Simulation summary

We ran DD-PBE0 on HSE06 geometries on the La_Hf–Sn_Hf pair in baddeleyite-type hafnia (charge 0, spin 1/2, about C1 symmetry, nucleus: Hf with 7 O at 2.02 to 2.30 Å, 2.16 Å from the atom with the most spin) (remark: the isotropic part lacks core polarization) and found that its isotropic ¹⁷⁷Hf hyperfine coupling a is -8.79 MHz and its axial ¹⁷⁷Hf hyperfine coupling b (A∥ = a + 2b) is 1.13 MHz.